Simulation summary

With r2SCAN meta-GGA, we obtain for tetragonal CuEr2Ga [P4/mmm] a V/N of 21 Å3/atom.

Calculations on a (010)-oriented monoclinic Sc5Se6 surface [C2/m] with r2SCAN meta-GGA yield a surface energy of 0.5 J/m2.

Calculations on monoclinic CeMnNa2O4 [P2/m] with r²SCAN+U yield a D_calc of 4.78 g cm⁻³ and an energy above the lowest-energy combination of other phases of 30 meV/atom.

With r2SCAN meta-GGA, we obtain for perovskite CaO3Sn an energy to create one oxygen vacancy on a crystal facet of 2.49 eV.

Calculations on tetragonal AgHg2InTe4 [I-42m] with the study of doping limits (r²SCAN+rVV10, against HSE06's band edges) yield an n-type doping limit (E_CBM − E_F) of -0.15 eV, a p-type Fermi-level pinning energy above the valence-band maximum of 0.18 eV and a lower of the n-type and p-type doping limits of -0.15 eV.

Calculations on monoclinic GaGe2Li5O8 [P21] with r2SCAN meta-GGA yield a shear modulus G of 43 GPa and an elastic modulus of 109 GPa.

Calculations on CaLaFeSbO6 [P1] with r²SCAN+U yield a shear modulus G of 58 GPa and an elastic modulus of 154 GPa.

Calculations on a (20-21)-oriented hexagonal AlC2Nb3 surface [P63/mmc] with DFT-LDA yield a surface energy of 2.6 J/m2.

With r²SCAN+rVV10, we obtain for the (11-20) surface of Rb4MgBr6 [R-3c] a surface energy of 0.2 J/m2.

With r2SCAN meta-GGA, we obtain for hexagonal HHo6In6Ni6 [P-6] (spin-unpolarized) a D_calc of 9.51 g cm⁻³ and a DOS at the Fermi level of 0.753 per eV per atom.

Calculations on orthorhombic Cu2SSe2Sn [Cmc21] with HSE06+D3 yield a calculated minimum direct band gap of 0.70 eV, a calculated band-gap energy (incl. SOC) of 0.68 eV, a D_calc of 5.64 g cm⁻³ and an energy above the lowest-energy combination of other phases of 20 meV/atom.

Calculations on orthorhombic B2N4Tb3 [Immm] with r2SCAN meta-GGA (remark: 4f moments left out) yield a net spin moment of 0.0 μB/atom.

With r²SCAN+U, we obtain for monoclinic CoLu7O32W8 [C2] a V/N of 12 Å3/atom.

With HSE06 hybrid DFT, we obtain for orthorhombic LaO9P3 [C2221] a calculated minimum direct band gap of 7.53 eV, a D_calc of 3.40 g cm⁻³ and an energy above the lowest-energy combination of other phases of -15 meV/atom. Experimentally, LaO9P3 (amorphous) has a density of 3.26 g/cm³ (melt-quenched glass).

With HSE06 hybrid DFT, we obtain for tetragonal AuBi2O4Pr [P4/mmm] (remark: 4f levels left out) a calculated electronic band gap of 1.2 eV.

Calculations on monoclinic Fe7O16Si4 [P21/c] with r²SCAN+U yield a B_0 of 137 GPa.

Calculations on monoclinic Ga2O6Sr3 [P21] (gap: HSE06) with the Bethe-Salpeter equation (on r²SCAN's bands) yield a BSE binding energy of the lowest singlet exciton of 0.538 eV, an energy of the first bright exciton relative to the lowest singlet exciton of 48 meV, a splitting between the lowest singlet and the first non-dark singlet of 0.000 meV, a first bright exciton's total oscillator strength of 0.46 per nm³ and a f_osc (first bright exciton, optimal polarization) of 1.4 per nm³.

With DFT-LDA, we obtain for L21 AlPd2Sc a net spin moment of 0.0 μB/atom.

Calculations on the (100) surface of Y3CBi [Cmmm] with r2SCAN meta-GGA yield a surface energy of 0.9 J/m2.

Calculations on a fluorine interstitial defect (F_{i}) in cubic ordered In1.5Ga0.5O3 [Ia-3] with r²SCAN, against HSE06's band edges yield an acceptor level position above E_v of 1.10 eV and an ionization energy of the deepest defect level, measured from the nearer band edge of 1.10 eV.

With r2SCAN meta-GGA, we obtain for orthorhombic LaO3Rh [Cmcm] a ΔH_f of -2.3 eV/atom.

Calculations on trigonal CHf2N4 [P-3m1] with HSE06 hybrid DFT yield a net spin moment of 0.0 μB/atom.

With r2SCAN meta-GGA, we obtain for tetragonal As4Li7V [P42/nmc] a net spin moment of 0.0 μB/atom.

With r²SCAN+rVV10, we obtain for Cu2MoO4 [C2/c] a D_calc of 5.67 g cm⁻³, an energy above the lowest-energy combination of other phases of 30 meV/atom and an atomization energy per atom of 5.08 eV/atom.